First-principles data

1. indium zinc oxide (amorphous, 1 In per 5 Zn), Zn atom (bonded to 4 O; 3.36 Å from the defect) at interstitial H (charge -1; as H on metal; nearest metals Zn at 1.7 Å, In at 1.9 Å, Zn at 2.7 Å, Zn at 2.8 Å and Zn at 3.0 Å): r²SCAN (remark: such values missed their lab check; a learned potential made the glass; usually not the lowest form at this charge; includes a lasting rearrangement of the glass) quadrupole coupling C_Q of ⁶⁷Zn -15.2 MHz, field-gradient asymmetry η 0.52
2. amorphous In-Ga-Zn oxide (In:Ga:Zn = 3:2:1), Zn atom (bonded to 4 O at 1.94 to 2.02 Å), defect-free, quenched sample 7: HSE06 on r2SCAN geometries (remark: such values missed their lab check; a learned potential made the glass) quadrupole coupling C_Q of ⁶⁷Zn 13.6 MHz
3. amorphous Ga-Zn oxide (Ga:Zn = 1:1), Zn atom (neighbours O at 1.95, 1.98, 2.06, 2.10 and 2.44 Å; nearest metal Zn at 2.98 Å; 3.72 Å from the defect) at interstitial H (charge +1; as a hydroxyl; nearest metals Ga at 2.4 Å, Ga at 2.5 Å, Ga at 2.6 Å, Zn at 2.9 Å and Zn at 3.1 Å): LAK on r2SCAN geometries (remark: such values missed their lab check; a learned potential made the glass; includes a lasting rearrangement of the glass) quadrupole coupling C_Q of ⁶⁷Zn 18.8 MHz, field-gradient asymmetry η 0.59
4. amorphous In-Ga-Zn oxide (In:Ga:Zn = 1:1:4), Zn atom (bonded to 4 O; 2.60 Å from the defect) at interstitial H (charge -1; as a hydroxyl; nearest metals Ga at 2.5 Å, Zn at 2.6 Å, Zn at 2.6 Å, Zn at 2.9 Å and Ga at 2.9 Å): HSE06 on r2SCAN geometries (remark: such values missed their lab check; a learned potential made the glass; it may ionize in a larger cell; metals trap two of the electrons, and in HSE06 such forms are almost never as stable as charge +1) quadrupole coupling C_Q of ⁶⁷Zn 27.2 MHz
5. amorphous phase of In-Ga-Zn-O with 2:1:3 cation stoichiometry, Zn atom (neighbours O at 1.92, 2.09 and 2.13 Å; H at 1.54 Å; nearest metal Zn at 3.04 Å; 1.54 Å from the defect) at an O vacancy with one H 3.6 Å away (charge -1; as H on metal; the missing O was bonded to 1 In, 2 Ga and 1 Zn; the metals nearest to the vacant site are Ga at 1.3 Å, In at 1.7 Å, Zn at 2.7 Å, Ga at 3.1 Å and Zn at 3.3 Å): HSE06 on r2SCAN geometries (remark: such values missed their lab check; a learned potential made the glass; metals trap two of the electrons, and in HSE06 such forms are almost never as stable as charge +1) quadrupole coupling C_Q of ⁶⁷Zn -39.6 MHz, field-gradient asymmetry η 0.30
6. amorphous In-Zn oxide (In:Zn = 1:2), Zn atom (bonded to 4 O; 2.77 Å from the defect) at an O vacancy holding one H (charge -1; as H on metal; the missing O was bonded to 4 Zn; nearest metals Zn at 1.6 Å, Zn at 1.6 Å, Zn at 1.8 Å, Zn at 2.1 Å and Zn at 3.3 Å): r²SCAN (remark: such values missed their lab check; a learned potential made the glass; it may ionize in a larger cell; metals trap two of the electrons, and in HSE06 such forms are almost never as stable as charge +1) quadrupole coupling C_Q of ⁶⁷Zn 15.6 MHz, field-gradient asymmetry η 0.70
7. indium zinc oxide (amorphous, 1 In per 3 Zn), Zn atom (bonded to 4 O; 3.48 Å from the defect) at interstitial H (charge -1; as H on metal; nearest metals Zn at 1.6 Å, Zn at 1.7 Å, Zn at 2.7 Å, In at 2.9 Å and Zn at 3.2 Å): LAK on r2SCAN geometries (remark: such values missed their lab check; a learned potential made the glass; usually not the lowest form at this charge; includes a lasting rearrangement of the glass) quadrupole coupling C_Q of ⁶⁷Zn 22.3 MHz
8. indium zinc oxide (amorphous, 2 In per 1 Zn), Zn atom (bonded to 4 O; 2.60 Å from the defect) at interstitial H (charge -1; as a hydroxyl; nearest metals Zn at 2.5 Å, Zn at 2.6 Å, Zn at 2.6 Å, In at 2.7 Å and In at 2.8 Å): HSE06 on r2SCAN geometries (remark: such values missed their lab check; a learned potential made the glass; it may ionize in a larger cell; metals trap two of the electrons, and in HSE06 such forms are almost never as stable as charge +1) quadrupole coupling C_Q of ⁶⁷Zn 20.0 MHz
9. amorphous In-Ga-Zn oxide (In:Ga:Zn = 1:3:6), Zn atom (bonded to 4 O; 2.62 Å from the defect) at interstitial H (charge +1; as a hydroxyl; nearest metals Ga at 2.4 Å, Zn at 2.6 Å, Zn at 2.6 Å, Ga at 2.8 Å and Zn at 3.1 Å): r²SCAN (remark: such values missed their lab check; a learned potential made the glass) quadrupole coupling C_Q of ⁶⁷Zn 16.2 MHz, field-gradient asymmetry η 0.48
10. gallium zinc oxide (amorphous, 1 Ga per 5 Zn), Zn atom (bonded to 4 O; 3.88 Å from the defect) at an O vacancy (charge 0; the missing O was bonded to 1 Ga and 2 Zn; nearest metals Ga at 1.5 Å, Zn at 1.5 Å, Zn at 1.8 Å, Ga at 3.1 Å and Zn at 3.2 Å): HSE06 on r2SCAN geometries (remark: such values missed their lab check; a learned potential made the glass) quadrupole coupling C_Q of ⁶⁷Zn 25.7 MHz
11. gallium zinc oxide (amorphous, 2 Ga per 1 Zn), Zn atom (bonded to 4 O; 3.85 Å from the defect) at an O vacancy holding one H (charge +1; as H on metal; the missing O was bonded to 3 Ga; nearest metals Ga at 1.8 Å, Ga at 1.9 Å, Ga at 2.8 Å, Ga at 3.5 Å and Ga at 3.7 Å): HSE06 on r2SCAN geometries (remark: such values missed their lab check; a learned potential made the glass; includes a lasting rearrangement of the glass) quadrupole coupling C_Q of ⁶⁷Zn 12.6 MHz
12. amorphous In-Ga-Zn oxide (In:Ga:Zn = 2:3:1), Zn atom (bonded to 4 O; 2.50 Å from the defect) at interstitial H (charge -1; as a hydroxyl; nearest metals Zn at 2.4 Å, Zn at 2.5 Å, In at 2.6 Å, Ga at 2.9 Å and Ga at 3.3 Å): HSE06 on r2SCAN geometries (remark: such values missed their lab check; a learned potential made the glass; metals trap two of the electrons, and in HSE06 such forms are almost never as stable as charge +1; includes a lasting rearrangement of the glass) quadrupole coupling C_Q of ⁶⁷Zn -17.6 MHz